According to PBEsol, ordered In0.625Al0.125Ga0.25P0.375Sb0.625 in Pm has a ΔH_mix relative to In5Ga3P3Sb5 (Pm) and In5Al3P3Sb5 (Pm) of -1.700 meV per atom.